According to r²SCAN+rVV10, lead on the bismuth site in sodium bismuth zirconium oxide (NaBiZr₂O₆) (R3) (sublattice concentration 1/4) has a calculated widest gap near the Fermi level of 2.724 eV and a calculated gap between filled and empty levels of 0.450 eV.
At the PBEsol+DMFT level, a neutral sulfur-site vacancy (next to 1 Mo and 2 Ta) in tantalum molybdenum vanadium sulfide (Ta₂MoVS₈) (Pmm2) (24-atom host supercell) shows a largest lasting moment of a d shell in the paramagnet of 0.861 μB and a largest instantaneous moment of a d shell of 1.937 μB.